formula	space group	system	theory	remark	result
Na2LaNiAl21O35	P-1	-	DFT (r2SCAN)	-	cell volume per atom 10.2 Å3/atom
NaSn₂As₃	Cmc2₁, #36	-	r2SCAN+rVV10	-	elastic shear modulus 14 GPa; modulus of elasticity in tension 34 GPa
ZrFeSi	Pnma, #62	-	DFT-PBEsol	-	elastic shear modulus 92 GPa; modulus of elasticity in tension 237 GPa
Ac₂MgHfTe₆	P2₁/c, #14	-	a fit to the RPA's screening (on r2SCAN's bands)	-	inverse screening radius 1.21 Å⁻¹
Cs₂PrTe₂I	P3̄m1, #164	-	hybrid DFT (HSE06)	4f levels left out	calculated direct gap Eg^dir 2.88 eV
La₃C₁₂As₂	P3̄m1, #164	-	r2SCAN+D4	-	E_form -0.49 eV/atom
(CO₂)₃(BCl₃)	P1, #1	-	r2SCAN+rVV10	-	cell volume per atom 18.3 Å3/atom
MgCu3	R-3m	-	DFT (r2SCAN)	-	energy relative to competing phases 32 meV per atom; N(EF) 0.32 per eV per atom
Ti₅AlPb₂	P4/mmm, #123	-	DFT (r2SCAN)	-	calculated electronic band gap 0.00 eV
HgZr4N3	R-3m	(01-18) surface	DFT (r2SCAN)	-	surface energy per unit area 1.44 J/m^2
Sr4SnO6	R-3c	-	r2SCAN+rVV10	-	elastic shear modulus 55 GPa; modulus of elasticity in tension 140 GPa
Mn3Ge5	P-4n2	-	DFT (r2SCAN)	-	E_form 0.04 eV/atom